Relaxed structures from a DFT study of As on C's site next to Be on C's site in C (Fd-3m)

They can include metastable forms, forms that only their symmetry keeps from distorting, and reference structures, such as a clean host or a free molecule. Many lattices were held, and may come from another functional. Learned potentials proposed many of the starting structures, and made any amorphous part.

A supercell with the defect (1 As, 1 Be and 214 C atoms, net moment 1 μB), relaxed in HSE06:
216
Lattice="0 0 10.6793 0 -10.6793 0 10.6793 0 0" pbc="T T T"
Be 1.919 -4.588 0.138
C 4.109 -6.778 0.317
C 0.442 -10.241 0.446
C 4.008 -10.238 0.443
C 7.568 -10.238 0.444
C 2.223 -8.47 0.443
C 5.804 -8.473 0.44
C 9.33 -8.471 0.443
C 0.411 -6.711 0.434
C 7.568 -6.678 0.443
C 5.8 -4.893 0.443
C 9.343 -4.898 0.448
C 4.041 -3.081 0.433
C 7.571 -3.111 0.446
C 2.228 -1.333 0.448
C 5.801 -1.321 0.443
C 9.337 -1.328 0.448
C 0.422 -3.092 0.468
As 3.008 -5.677 1.227
C 3.114 -9.351 1.333
C 6.682 -9.352 1.332
C 10.218 -9.362 1.337
C 1.286 -7.612 1.345
C 4.919 -7.589 1.32
C 8.451 -7.569 1.335
C 6.681 -5.783 1.333
C 10.228 -5.788 1.337
C 4.942 -3.956 1.345
C 8.456 -4.003 1.338
C 3.118 -2.219 1.337
C 6.692 -2.209 1.337
C 10.216 -2.207 1.342
C 1.334 -0.446 1.338
C 4.9 -0.442 1.335
C 8.452 -0.442 1.337
C 1.257 -3.927 1.456
C 2.223 -10.238 2.228
C 5.786 -10.232 2.225
C 9.336 -10.24 2.228
C 0.416 -8.485 2.229
C 4 -8.457 2.219
C 7.563 -8.456 2.225
C 5.788 -6.669 2.219
C 9.339 -6.677 2.228
C 7.568 -4.893 2.228
C 5.815 -3.086 2.228
C 9.337 -3.111 2.234
C 0.441 -1.328 2.234
C 4.008 -1.329 2.227
C 7.57 -1.327 2.228
C 2.097 -6.778 2.328
C 0.411 -4.883 2.261
C 4.108 -4.767 2.328
C 2.213 -3.081 2.261
C 1.327 -9.356 3.121
C 4.894 -9.342 3.113
C 8.45 -9.346 3.117
C 3.1 -7.589 3.139
C 6.673 -7.564 3.113
C 10.221 -7.571 3.121
C 4.919 -5.77 3.139
C 8.451 -5.785 3.119
C 6.686 -3.997 3.121
C 10.211 -4.006 3.142
C 1.336 -2.201 3.142
C 4.902 -2.211 3.121
C 8.454 -2.22 3.12
C 3.115 -0.442 3.119
C 6.676 -0.441 3.117
C 10.23 -0.444 3.121
C 1.286 -5.795 3.162
C 3.125 -3.956 3.162
C 0.441 -10.238 4.011
C 4.005 -10.232 4.006
C 7.563 -10.233 4.006
C 2.22 -8.473 4.023
C 5.782 -8.452 4.002
C 9.337 -8.458 4.008
C 0.416 -6.678 4.035
C 4 -6.669 4.007
C 7.563 -6.675 4.006
C 2.223 -4.893 4.02
C 5.803 -4.89 4.023
C 9.331 -4.893 4.021
C 0.441 -3.111 4.017
C 4.008 -3.086 4.035
C 7.568 -3.11 4.011
C 2.223 -1.321 4.021
C 5.789 -1.327 4.008
C 9.344 -1.334 4.01
C 3.113 -9.352 4.902
C 6.674 -9.343 4.893
C 10.231 -9.347 4.897
C 1.327 -7.571 4.906
C 4.894 -7.563 4.892
C 8.45 -7.567 4.896
C 3.113 -5.783 4.901
C 6.682 -5.783 4.902
C 10.218 -5.787 4.912
C 1.332 -4.002 4.904
C 4.901 -3.997 4.906
C 8.451 -4.003 4.904
C 3.118 -2.209 4.912
C 6.677 -2.221 4.897
C 10.233 -2.223 4.903
C 1.334 -0.442 4.904
C 4.897 -0.441 4.896
C 8.454 -0.445 4.897
C 2.224 -10.237 5.787
C 5.786 -10.233 5.783
C 9.344 -10.237 5.787
C 0.441 -8.461 5.788
C 4.005 -8.456 5.782
C 7.563 -8.456 5.783
C 2.223 -6.678 5.788
C 5.786 -6.675 5.782
C 9.336 -6.678 5.79
C 0.442 -4.896 5.791
C 4.008 -4.893 5.788
C 7.568 -4.894 5.787
C 2.226 -3.112 5.791
C 5.791 -3.11 5.788
C 9.345 -3.114 5.79
C 0.445 -1.335 5.79
C 4.008 -1.327 5.79
C 7.567 -1.334 5.787
C 1.334 -9.354 6.671
C 4.897 -9.346 6.67
C 8.454 -9.347 6.674
C 3.115 -7.569 6.671
C 6.676 -7.567 6.67
C 10.23 -7.57 6.673
C 1.334 -5.788 6.675
C 4.9 -5.785 6.671
C 8.452 -5.787 6.672
C 3.118 -4.003 6.675
C 6.684 -4.003 6.671
C 10.234 -4.006 6.678
C 1.336 -2.224 6.678
C 4.901 -2.22 6.673
C 8.457 -2.225 6.677
C 3.117 -0.442 6.672
C 6.677 -0.445 6.674
C 10.234 -0.448 6.677
C 0.445 -10.24 7.565
C 4.008 -10.24 7.556
C 7.567 -10.237 7.563
C 2.223 -8.471 7.55
C 5.789 -8.458 7.557
C 9.344 -8.46 7.564
C 0.442 -6.684 7.557
C 4.008 -6.677 7.559
C 7.57 -6.678 7.556
C 2.228 -4.898 7.563
C 5.801 -4.893 7.55
C 9.337 -4.898 7.557
C 0.447 -3.117 7.567
C 4.014 -3.111 7.557
C 7.57 -3.114 7.565
C 2.229 -1.328 7.557
C 5.79 -1.334 7.564
C 9.347 -1.337 7.567
C 3.118 -9.362 8.438
C 1.336 -7.592 8.43
C 4.902 -7.571 8.441
C 8.454 -7.57 8.45
C 3.118 -5.788 8.448
C 6.692 -5.787 8.438
C 10.216 -5.792 8.436
C 1.34 -4.01 8.45
C 4.922 -4.006 8.43
C 3.122 -2.207 8.436
C 4.901 -0.444 8.45
C 10.233 -9.353 8.453
C 6.677 -9.347 8.45
C 8.458 -4.006 8.453
C 6.683 -2.223 8.453
C 10.238 -2.229 8.458
C 1.336 -0.448 8.453
C 8.457 -0.448 8.454
C 2.226 -10.241 9.341
C 5.792 -10.238 9.34
C 9.345 -10.24 9.344
C 0.441 -8.467 9.34
C 4.009 -8.485 9.315
C 7.569 -8.461 9.34
C 2.214 -6.711 9.31
C 5.815 -6.678 9.315
C 9.338 -6.684 9.341
C 0.423 -4.918 9.322
C 4.041 -4.883 9.31
C 7.571 -4.896 9.341
C 2.248 -3.092 9.322
C 5.797 -3.111 9.34
C 9.347 -3.117 9.346
C 0.447 -1.337 9.346
C 4.014 -1.328 9.34
C 7.57 -1.335 9.344
C 1.332 -9.354 10.231
C 4.901 -9.356 10.226
C 8.451 -9.354 10.233
C 3.126 -7.612 10.186
C 6.686 -7.571 10.226
C 10.211 -7.592 10.235
C 1.257 -5.906 10.156
C 4.942 -5.795 10.186
C 8.456 -5.788 10.233
C 6.684 -4.002 10.231
C 10.23 -4.009 10.239
C 3.236 -3.927 10.156
C 1.34 -2.22 10.239
C 4.922 -2.201 10.235
C 8.458 -2.224 10.235
C 3.118 -0.446 10.233
C 6.684 -0.442 10.233
C 10.234 -0.448 10.235
